[r²SCAN+rVV10] Cd2Ga2Te5 (C2): modulus of rigidity = 16 GPa, E = 40 GPa
[r2SCAN] tetragonal Ba₃Sc₂Te₂O₁₂ (P4₂/mcm): modulus of rigidity = 82 GPa, E = 206 GPa
[r2SCAN] Y4Zr3Ta4C8 (C2/m): modulus of rigidity = 91 GPa, E = 224 GPa
[r2SCAN] beta-HgCrO₄: modulus of rigidity = 7 GPa, E = 21 GPa
[r²SCAN+rVV10] Cs2NiAl4Si2 (I4/mmm): modulus of rigidity = 27 GPa, E = 64 GPa
[r²SCAN+rVV10] LiHg32Be6MoSe40 (P-4): modulus of rigidity = 15 GPa, E = 42 GPa
[r²SCAN+rVV10] anhydrite (CaSO4) (Cmcm): modulus of rigidity = 34 GPa, E = 89 GPa; vs experimental value: shear modulus = 29.1 GPa (anhydrite, isotropic polycrystalline average), Young's modulus = 79 GPa (anhydrite)
[r2SCAN] Co2HfSi (Cmcm): modulus of rigidity = 115 GPa, E = 283 GPa
[r²SCAN+U] trigonal NaGdMg₂Mo₆O₁₆ (P3m1): modulus of rigidity = 70 GPa, E = 185 GPa
[r2SCAN] Hf3GaC2 (R-3m): modulus of rigidity = 130 GPa, E = 312 GPa
[r2SCAN] orthorhombic LiBaScS₃ (Cmcm): modulus of rigidity = 37 GPa, E = 92 GPa
[r2SCAN] Cd2PI (I-42d): modulus of rigidity = 12 GPa, E = 31 GPa